r²SCAN+rVV10 predicts that M-GdNbO₄ (110) covered by anti-K2NiF4-type Ca₄Bi₂O (001) has a W_sep of 1.22 J/m², a shortest interfacial contact distance of 2.27 angstrom and an interface dipole potential of 2.27 eV.
r²SCAN+rVV10 gives cubic GaP (110) covered by tetragonal CuAlS₂ (110) a W_sep of 1.65 J/m², a shortest interfacial contact distance of 2.23 angstrom and an interface dipole energy of 0.14 eV.